{"formula": "rhombohedral Pt19Sr5", "sg": "#166", "xc": "DFT-r2SCAN", "DOS at E_F [per eV per atom]": 0.56}
{"formula": "orthorhombic ZnYRbS3", "sg": "#63", "xc": "r²SCAN+rVV10 shifted to the HSE06 gap", "refractive index along the a axis at 589 nm": 2.28, "b-axis refractive index at 589 nm": 2.16, "refractive index n_c at 589 nm": 2.28}
{"formula": "monoclinic IrMnCa2O6", "sg": "#12", "xc": "r²SCAN+U", "calculated E_g^SOC [eV]": 0.00}
{"formula": "monoclinic AlIn2Ba2", "sg": "#12", "xc": "DFT-r2SCAN", "avg. Bader charge (Ba) [e]": 1.15, "avg. Bader charge (In) [e]": -1.08, "avg. Bader charge (Al) [e]": -0.15}
{"formula": "tetragonal RuMn2Cr", "sg": "#123", "xc": "DFT-r2SCAN", "real dielectric function ε_1(633 nm)": 7.4, "imaginary dielectric function ε_2(633 nm)": 18}
{"formula": "trigonal RhMn2Sr3O9", "sg": "#164", "xc": "r²SCAN+U", "manganese electric field gradient (V_zz) [×10²¹ V/m²]": -0.05, "manganese electric field gradient (EFG) asymmetry parameter": 0.00, "abs(C_Q) for Mn [MHz]": 0.373, "highest pure quadrupole resonance frequency of manganese [MHz]": 0.112, "rhodium electric field gradient (V_zz) [×10²¹ V/m²]": 0.94, "rhodium electric field gradient (EFG) asymmetry parameter": 0.00}
{"formula": "monoclinic AlPd8Se2", "sg": "#12", "xc": "DFT-r2SCAN", "n(Pd 4d) per atom summed over filled states": 9.3, "Pd 4d-band center vs. E_F (occupied states) [eV]": -2.77, "n(Al 3p) per atom summed over filled states": 2.0, "Al 3p-band center vs. E_F (occupied states) [eV]": -3.68, "n(Se 4p) per atom summed over filled states": 4.2, "Se 4p-band center vs. E_F (occupied states) [eV]": -5.47}
{"formula": "monoclinic OsY4Cl4", "sg": "#15", "xc": "r²SCAN+rVV10", "n(Y 4d) per atom summed over filled states": 1.9, "mean energy of the filled yttrium 4d states measured from the valence band edge [eV]": -2.55, "n(Os 5d) per atom summed over filled states": 6.9, "mean energy of the filled osmium 5d states measured from the valence band edge [eV]": -2.30, "n(Cl 3p) per atom summed over filled states": 5.4, "mean energy of the filled chlorine 3p states measured from the valence band edge [eV]": -6.38}
{"formula": "tetragonal In3ZnTi12", "sg": "#123", "xc": "DFT-r2SCAN", "cell volume per atom [Å^3/atom]": 18.2}
{"formula": "rhombohedral Zn9LaSr2", "sg": "#166", "xc": "DFT-r2SCAN", "calculated bandgap [eV]": 0.00}
{"formula": "hexagonal Sn4Na9", "sg": "#194", "xc": "DFT-r2SCAN", "volume-specific absorption cross-section σ_abs/V of a small sphere in H₂O (400–700 nm) [μm²/μm³]": 10, "volume-specific absorption cross-section σ_abs/V of a small sphere in H₂O (700–1350 nm) [μm²/μm³]": 12}
{"formula": "tetragonal ordered AlSb0.5As0.5", "sg": "#122", "xc": "r²SCAN+rVV10", "valence-band separation E_v1 − E_v2 [eV]": 0.00}
{"formula": "Sr2Zn3Al", "sg": "Cm", "xc": "DFT-r2SCAN", "ρλ along the worst axis [×10⁻¹⁶ Ω m²]": 29.6}
{"formula": "orthorhombic In3Te3I", "sg": "#62", "xc": "r²SCAN+rVV10", "m_e* [m_0]": 0.29}
{"formula": "Rb2Cu3AcF12", "sg": "R-3m", "xc": "DFT-HSE06", "calculated band gap in one spin channel [eV]": 7.48}
{"formula": "TlYGeCl6", "sg": "P312", "xc": "r²SCAN + SOC", "VB spin splitting [meV]": 0.00, "VB spin-splitting coefficient α [eV Å]": 0.07, "conduction-electron spin splitting [meV]": 30}
{"formula": "elpasolite CrNaRb2F6", "xc": "DFT-HSE06", "calculated bandgap [eV]": 5.84}
{"formula": "monoclinic ZrTeO5", "sg": "#15", "xc": "DFT-r2SCAN", "elastic tensor component C46 [GPa]": -19.7}
{"formula": "alpha-MoB2", "sg": "P6/mmm", "xc": "DFT-r2SCAN", "ρλ along the worst axis [×10⁻¹⁶ Ω m²]": 5.51}
{"formula": "orthorhombic YBO2Se", "sg": "#36", "xc": "DFT-r2SCAN", "bandgap pressure coefficient α_P [meV/GPa]": -41.3, "calculated change in band gap per unit volumetric strain [eV]": 2.18, "calculated dE_g^dir/d ln V [eV]": -0.20, "bulk modulus −V(∂P/∂V) [GPa]": 52.9}
{"formula": "hexagonal Sn4Ga2Mn6La", "sg": "#191", "xc": "DFT-r2SCAN", "largest on-site spin moment (sphere-integrated) [μ_B]": 3.75}
{"formula": "rhombohedral Fe8Zr3Y", "sg": "#160", "xc": "DFT-r2SCAN", "cell volume per atom [Å^3/atom]": 15.3}
{"formula": "orthorhombic CdK2HBr5", "sg": "#36", "xc": "r²SCAN+rVV10", "effective electron mass in the a direction [m_0]": 0.35, "conduction-band effective mass along b [m_0]": 0.38, "effective electron mass in the c direction [m_0]": 0.52}
{"formula": "monoclinic La4O2Se3", "sg": "#12", "xc": "DFT-r2SCAN", "avg. Bader charge (La) [e]": 1.76, "avg. Bader charge (O) [e]": -1.37, "avg. Bader charge (Se) [e]": -1.43}